Calculated properties

With r2SCAN+rVV10, we obtain for a neutral Be atom on Al's site in unpassivated clean AlAs(110) surface (lateral cell area of 1.36 nm²) a q_Bader(Be), first atomic layer of 1.58 e, a Bader charge of the Be atom in the second atomic layer of 1.58 e, a Bader charge of the Be atom in the third atomic layer of 1.57 e, a q(Be), Bader, 4th atomic layer of 1.58 e and a Bader charge of the Be atom in the sixth atomic layer of 1.58 e.